Computed values

- α-aluminum oxide, Cu substituting for Al (Cu_Al), charge 0, spin 1, about C3 symmetry, nucleus: Al with 6 O at 1.86 to 1.97 Å, 2.64 Å from the atom with the most spin: DD-PBE0 on HSE06 geometries quadrupole coupling eQVzz/h of ²⁷Al 2.45 MHz, net spin on the atom (in its Voronoi cell) -0.004 electrons
- wurtzite AlN (P63mc), vacancy of Al next to a vacancy of N, charge +3, spin 3/2, about Cs symmetry, nucleus: Al with 4 N at 1.87 to 1.89 Å, 1.89 Å from the atom with the most spin, mean of 2 alike, the higher in isotropic coupling's size of 2 such: DD-PBE0 on HSE06 geometries (remark: a state with opposed spins is lower; the ground state is unsure) quadrupole coupling eQVzz/h of ²⁷Al 4.16 MHz, net spin on the atom (in its Voronoi cell) 0.000 electrons
- α-quartz silicon dioxide, complex of a F interstitial and Al substituting for Si (Fᵢ–Al_Si), charge -1, spin 1/2, about C1 symmetry, nucleus: Al with 4 O at 1.70 to 1.83 Å, part of the defect, 1.83 Å from the atom with the most spin: DD-PBE0 on HSE06 geometries quadrupole coupling eQVzz/h of ²⁷Al 12.3 MHz, net spin on the atom (in its Voronoi cell) -0.003 electrons